{"formula": "gas-phase reaction Al(OiPr)3 → Al(OH)(OiPr)2 + propene", "xc": "r²SCAN-D4//PBE0-D3(BJ)", "remark": "not checked against measurements", "ΔrH(298 K) [kJ/mol]": 62.4}
{"formula": "cubic (B1) Al0.67Sc0.33N with 2.08% cation-site Mg and 2.08% anion-site O substitution", "case": "zero pressure, one Al31Sc16MgN47O SQS", "xc": "HSE06 on r²SCAN+rVV10 geometries", "remark": "not checked against measurements", "ΔE_VBM with respect to the wurtzite phase (aligned at anion sites) [eV]": 1.08, "ΔE_c relative to wurtzite (anion-aligned) [eV]": -0.95}
{"formula": "TS of the ligand exchange WF6(g) + BH3(g) → WHF5(g) + BH2F(g)", "case": "singlet PES, step 1/2", "xc": "ωB97X-D3(BJ)", "magnitude of the imaginary vibrational frequency [cm-1]": 224, "Hirshfeld fragment charge (first reactant) [e]": 0.17}
{"formula": "a bilayer of H-MoSTe (Te-Mo-S from the bottom) on WSe2 in AbA BcB stacking", "case": "sites lettered from the bottom, anions in capitals, strained to a common lattice", "xc": "rev-vdW-DF2", "remark": "not checked against measurements", "valence-band maximum (VBM) vs. vacuum above the slab [eV]": -6.168, "CBM energy referenced to the top-surface vacuum level [eV]": -5.240}
{"formula": "α-PbO2-type polymorph of TiO2 with 1 V-for-Ti and 1 N-for-O substitutions in 8 f.u.", "case": "lowest-energy config. found, stress σ = 0, s.g. P1", "xc": "HSE06 on r²SCAN+rVV10 geometries", "remark": "not checked against measurements; the α-PbO2-type cell's phonons weren't tested", "calculated band gap [eV]": 3.55}
{"formula": "diamond cubic Si", "sg": "Fd-3m", "case": "Zn on Si's site next to interstitial H, charge 0, spin 1/2, about C1 symmetry, nucleus: Si with 4 Si at 2.36 to 2.37 Å, 6.01 Å from the atom with the most spin", "xc": "PBEsol on HSE06 geometries", "remark": "probably depends on the cell's size", "local spin population from Voronoi analysis [electrons]": 0.027}
{"formula": "titanium disilicide", "sg": "Fddd", "case": "freestanding 1.98 nm thick membrane with (111) surface orientation, made, a < b < c setting, 32 atomic planes, Si-terminated top and bottom, as-cut spacing of 0.28 Å to the next Si plane", "xc": "RPBE on rescaled r²SCAN geometries", "remark": "not checked against measurements; partly reconstructed from the ideal cut", "excess energy with respect to bulk at 0 K with diamond-cubic silicon as the reference for surplus atoms [eV atom⁻¹]": 0.153, "nominal-area surface energy γ (0 K, excess atoms at the chemical potential of bulk Si in the diamond structure) [J m-2]": 1.70}
{"formula": "amorphous InGaZnO4 with a low mass density of 5.24 g cm⁻³", "case": "In atom (neighbours O at 2.08, 2.08, 2.23, 2.40 and 2.47 Å; nearest metal Zn at 2.98 Å; 3.77 Å from the defect) at an O vacancy holding one H (charge 0; as H on metal; the missing O was bonded to 2 Ga and 1 Zn; nearest metals Ga at 1.7 Å, Ga at 1.8 Å, Zn at 3.1 Å, Zn at 3.4 Å and In at 3.8 Å)", "xc": "r²SCAN", "remark": "not checked against measurements; a learned potential made the glass; this method's Ga and In couplings were 30 to 70% too small in two measured radicals; the isotropic part lacks core polarization; this form is never the stable one in HSE06", "¹¹⁵In Fermi contact hyperfine coupling [MHz]": 922, "principal value of A(¹¹⁵In) with the smallest magnitude [MHz]": 881, "intermediate-magnitude principal value of the ¹¹⁵In hyperfine tensor [MHz]": 887, "principal hyperfine parameter A_ii of ¹¹⁵In (largest in magnitude) [MHz]": 998}
{"formula": "Ru(0001) + 15.9 S/nm² (adsorbed on the bare surface)", "case": "simulation cell with a 0.76 nm² cross-section parallel to the surface", "xc": "r²SCAN+rVV10", "remark": "a rebuilt layer, which a real surface needn't reach; from a provisional projection", "mean ICOHP of the intact Ru–Ru back bonds before modification, for surface Ru bonded to 1 S of the added atoms [eV]": -1.44, "final-state average ICOHP of the unbroken back bonds to Ru of surface Ru atoms having 1 added S neighbors [eV]": -1.40}
{"formula": "α-cristobalite SiO2(101) with 4.9 single silanols per nm²", "case": "band of the O-H stretch of hydrogen-bonded OH bonded to Si (one mode per cell) at the reacting site after the step Hf-O-H* + ZrCl4 → Hf-O-ZrCl3* + HCl (earlier: HfCl4 binds at O-H and loses Cl as HCl, then H2O replaces the grafted group's Cl with OH, releasing HCl (three times)), 1.6 nm² cell", "xc": "r²SCAN+rVV10", "remark": "not checked against measurements; the product may have lower forms", "IR intensity per cell with the field normal to the surface [km/mol]": 140}
{"formula": "β-Si3N4", "sg": "P63/m", "case": "Ta on Si's site, charge +1, no free-carrier scattering, averaged over directions", "xc": "PBEsol (partly with r²SCAN force constants) + T-matrix and Boltzmann transport", "remark": "the same calculation in r2SCAN missed its lab check on dopants that give free carriers; the defect's scattering is probably a little low; this method makes the pure crystal's conductivity far too high", "lattice thermal conductivity κ_L (300 K, 1e17 defects/cm³) [W m-1 K-1]": 162, "lattice thermal conductivity (LTC) with 1 × 10^18 defects/cm^3 at T = 300 K [W m-1 K-1]": 153, "lattice thermal conductivity (LTC) with 1 × 10^19 defects/cm^3 at T = 300 K [W m-1 K-1]": 114, "lattice thermal conductivity κ_L (300 K, 1e20 defects/cm³) [W m-1 K-1]": 50.7}
{"formula": "TiH(NH2)F* → TiHF* + NH2* on N/Ti-terminated TiN(100)", "xc": "r²SCAN+rVV10//rev-vdW-DF2", "remark": "the same calculation in rev-vdW-DF2 missed its lab check", "forward barrier E_a,fwd, referenced to the adsorbed reactant [eV]": 1.60}
{"formula": "Si32P4O74 model of phosphosilicate glass with one phosphorus atom per eight silicon atoms", "case": "reaction P-O + NH3 → P-NH2 + H-O of one molecule with one P-O bond, local geometry of one site picked for a low-energy final state: 1.58 Å bond from the attacked P (4 O ligands) to the leaving O (bound to 1 P and 1 Si, 147° apart)", "xc": "r²SCAN+rVV10", "remark": "barely checked against measurements; the glass is a bond-switching model; other bonds change too; probably about 0.2 eV too low, to judge by coupled cluster on molecules; the highest of 2 saddles; the H passes by way of another atom; includes the molecule's move from another atom, where it may react more easily; a higher saddle may lie on the way", "barrier to reaction from the molecule's energetically most favourable state beside the bond [eV]": 1.62}
{"formula": "amorphous Ga-Zn oxide (Ga:Zn = 5:1)", "case": "Ga atom (neighbours O at 1.78, 1.84 and 1.85 Å; H at 1.61 Å; nearest metal Ga at 2.80 Å; 1.61 Å from the defect) at an O vacancy holding two H (charge 0; as two H on metals; the missing O was bonded to 3 Ga; nearest metals Ga at 1.6 Å, Ga at 2.0 Å, Ga at 2.1 Å, Ga at 3.5 Å and Ga at 3.5 Å)", "xc": "LAK on r²SCAN geometries", "remark": "such values missed their lab check; a learned potential made the glass", "⁷¹Ga quadrupolar coupling constant C_Q [MHz]": -18.7, "quadrupolar asymmetry parameter η_Q": 0.30}
{"formula": "α-PbO2-type TiO2 supercell (8 formula units) containing 1 Ba_Ti and 2 F_O substitutional defects", "case": "fully optimized lattice, most stable atomic arrangement found", "xc": "DFT-LDA", "remark": "the same calculation in r2SCAN+rVV10 missed its lab check; the rutile cell is partly reconstructed; the α-PbO2-type cell is partly reconstructed; these methods wrongly put other TiO2 phases below rutile; the α-PbO2-type cell's phonons weren't tested", "energy with the rutile phase taken as zero [meV per formula unit]": -50.0}
{"formula": "HfO2:Y,Ti (P21/c monoclinic), Y on 12.5% and Ti on 6.25% of cation sites, compensating vacancies on 3.12% of O sites", "case": "zero pressure, one Hf26Y4Ti2O62 SQS", "xc": "r²SCAN+rVV10", "Born effective charge Z* of Y (average) [e]": 3.97, "Born effective charge Z* of Hf (average) [e]": 5.09, "Born effective charge Z* of Ti (average) [e]": 4.77, "Born effective charge Z* of O (average) [e]": -2.54}